DFT results

crystal  symmetry  system  functional  remark  result
monoclinic Hf₃Si₅Ti₂Zr₂  C2, No. 5  under 1.5 GPa pressure  PW91  -  near-Fermi-level density of states (DOS, window half-width ≈ 0.4 eV) 0.701 states/eV per atom
tetragonal GeSe₈Ti₃  P4̄m2, No. 115  under 1 GPa pressure  DFT-r2SCAN  -  near-Fermi-level density of states (DOS, window half-width ≈ 0.4 eV) 0.308 states/eV per atom
rhombohedral C₅Hf₈  R3̄m, No. 166  at the lattice parameters of Ti₈C₅  DFT-PBE  -  near-Fermi-level density of states (DOS, window half-width ≈ 0.4 eV) 0.361 states/eV per atom
hexagonal As₄Ge₃  P6₃/m, No. 176  -  DFT-PBE  -  near-Fermi-level density of states (DOS, window half-width ≈ 0.4 eV) 0.278 states/eV per atom
rhombohedral Co₄NbTi  R3̄m, No. 166  +2.25% shear deformation between [11̄00] and [0001]  DFT (LDA)  -  near-Fermi-level density of states (DOS, window half-width ≈ 0.4 eV) 1.438 states/eV per atom
NiCu2O4  I41/a  -  DFT-r2SCAN  -  near-Fermi-level density of states (DOS, window half-width ≈ 0.4 eV) 0.448 states/eV per atom
trigonal ordered CuS₀.₅Se₀.₅  P3m1, No. 156  (100) in-plane biaxial strain of -3%, no out-of-plane cell relaxation  revPBE  -  near-Fermi-level density of states (DOS, window half-width ≈ 0.4 eV) 0.336 states/eV per atom
orthorhombic Ni₃PtSi₄  Pmc2₁, No. 26  -  LDA (VWN)  -  near-Fermi-level density of states (DOS, window half-width ≈ 0.4 eV) 0.277 states/eV per atom
orthorhombic MoPt₂Si₃  Pmc2₁, No. 26  uniaxial [100] strain of +1%  DFT-PBEsol  -  near-Fermi-level density of states (DOS, window half-width ≈ 0.4 eV) 0.210 states/eV per atom; strain energy 1.073 meV per atom; applied uniaxial stress (σ > 0 for tension) 2.297 GPa
monoclinic LiO₄V₂  P2₁/m, No. 11  -  DFT-PBE  -  near-Fermi-level density of states (DOS, window half-width ≈ 0.4 eV) 0.511 states/eV per atom; spin polarization near the Fermi level 90.90 %; max. atomic spin moment ms 1.123 μB
HfWTi2O8  Cmmm  -  DFT-r2SCAN  -  near-Fermi-level density of states (DOS, window half-width ≈ 0.4 eV) 0.314 states/eV per atom; spin polarization near the Fermi level 71.91 %; max. atomic spin moment ms 0.591 μB
monoclinic ordered HfSe₁.₂₅Te₀.₇₅  Cm, No. 8  ordered Cm structure with 46% unlike-atom pairs  optB88-vdW  -  near-Fermi-level density of states (DOS, window half-width ≈ 0.4 eV) 0.161 states/eV per atom
orthorhombic B₄MnTa  Pmmm, No. 47  -  DFT-r2SCAN  -  near-Fermi-level density of states (DOS, window half-width ≈ 0.4 eV) 0.298 states/eV per atom; max. atomic spin moment ms 3.154 μB
monoclinic C₇Ta₄Ti₂W  Cm, No. 8  under biaxial strain of -0.8% in the (001) plane  DFT-PBE  doubtful: the average over energy may be far from the value at the Fermi level itself, and can even change the other way  near-Fermi-level density of states (DOS, window half-width ≈ 0.4 eV) 0.322 states/eV per atom
cubic Co₃NiSi₈  Pm3̄m, No. 221  -  WC  -  near-Fermi-level density of states (DOS, window half-width ≈ 0.4 eV) 0.293 states/eV per atom
tetragonal ordered ZnTa₀.₅Nb₁.₅Ge₂Sb  I4mm, No. 107  -  WC  -  near-Fermi-level density of states (DOS, window half-width ≈ 0.4 eV) 0.605 states/eV per atom
monoclinic NbO₈Ti₃  P2/m, No. 10  under biaxial strain of +1% in the (010) plane  DFT-PBE  doubtful  near-Fermi-level density of states (DOS, window half-width ≈ 0.4 eV) 0.334 states/eV per atom
TaNbN2  P3m1  at 10 GPa  DFT-r2SCAN  -  near-Fermi-level density of states (DOS, window half-width ≈ 0.4 eV) 0.261 states/eV per atom
Ti2GaAl  Pmm2  +1.5% uniaxial strain along [100]  WC  -  near-Fermi-level density of states (DOS, window half-width ≈ 0.4 eV) 0.772 states/eV per atom
HfTi2VO8  Pmmm  -2% uniaxial strain along [001]  DFT-PBE  doubtful: the average over energy may be far from the value at the Fermi level itself, and can even change the other way  near-Fermi-level density of states (DOS, window half-width ≈ 0.4 eV) 0.235 states/eV per atom
monoclinic GePdPtSi  Pm, No. 6  uniaxial [001] strain of -3.6%  r2SCAN+rVV10  -  near-Fermi-level density of states (DOS, window half-width ≈ 0.4 eV) 0.257 states/eV per atom
orthorhombic Co₄Fe₃Pd₄Pt  Pmm2, No. 25  under biaxial strain of -2.25% in the (010) plane  WC  -  near-Fermi-level density of states (DOS, window half-width ≈ 0.4 eV) 0.848 states/eV per atom; spin polarization near the Fermi level -51.04 %; max. atomic spin moment ms 2.977 μB
LuRe4Al8  I4/mmm  at 4 GPa  DFT-PBE  -  near-Fermi-level density of states (DOS, window half-width ≈ 0.4 eV) 0.363 states/eV per atom
monoclinic Co₃PtRuSi₁₀  Cm, No. 8  under 12 GPa pressure  r2SCAN+rVV10  -  near-Fermi-level density of states (DOS, window half-width ≈ 0.4 eV) 0.215 states/eV per atom